DFT results

According to r2SCAN+rVV10, a free-standing (110) slab of tetragonal (P42/nmc) ZrO2 with 6 cation layers (2×1 slab supercell, both faces clean, symmetry constraints on, (hkl) in the 3.6 × 3.6 × 5.2 Å setting) (remark: not checked against measurements) has a parent-crystal ΔE vs. bulk monoclinic (P21/c) of 60.9 meV per cation. According to HSE06 on r2SCAN+rVV10 geometries, a free-standing (011) film of 3 cation layers cut from non-polar orthorhombic (Pbcn) Hf0.5Zr0.5O2 (indexed on a 4.9 × 5.7 × 5.2 Å cell, Hf and Zr in alternate planes, bare) (remark: not checked against measurements) has a parent-crystal ΔE vs. bulk monoclinic (P21/c) of 84.1 meV per cation. According to r2SCAN+rVV10, a free-standing (111) film of 5 cation layers cut from cubic P-43m HfO2 (with 2 × (O replaced by NH) on each face per 44 Å² cell) (remark: not checked against measurements) has a parent-crystal ΔE vs. bulk monoclinic (P21/c) of 152.1 meV per cation.